DFT results

hexagonal BN (space group No. 187); GLLB-SC (remark: doubtful); hole mass (harmonic mean over directions) 1.581 m_e
chalcopyrite CdGeP2 (space group I-42d); DFT (PBEsol); hole mass (harmonic mean over directions) 0.149 m_e; highest zone-centre vibration of the computed cell 377.1 cm⁻¹
ScInN2 (space group P4/mmm); vdW-DF-cx (remark: doubtful); hole mass (harmonic mean over directions) 0.520 m_e
monoclinic ordered Si0.25Ge0.75O2 (space group No. 5); DFT (PBE); hole mass (harmonic mean over directions) 2.956 m_e; energy of mixing from SiO2 and GeO2 in the P41212 structure 7.586 meV/atom
monoclinic ordered WS0.25Se1.75 (space group No. 8), 2D sheet, 1-layer-thick film; rev-vdW-DF2; hole mass (harmonic mean over directions) 0.453 m_e
monoclinic AlGa2N6Sc3 (space group No. 12); DFT (PBEsol); hole mass (harmonic mean over directions) 0.257 m_e; shear modulus (Hill average) 139.4 GPa; Young's modulus (Hill average) 335.8 GPa; highest zone-centre vibration of the computed cell 643.9 cm⁻¹; energy of mixing from ScAlN2 and ScGaN2 in the P4/mmm structure -0.897 meV/atom
PbSi3C4 (space group P3m1); GLLB-SC; hole mass (harmonic mean over directions) 0.649 m_e
In3GaTe4 (space group Pm), sheet, 3 layers; DFT-LDA; hole mass (harmonic mean over directions) 1.170 m_e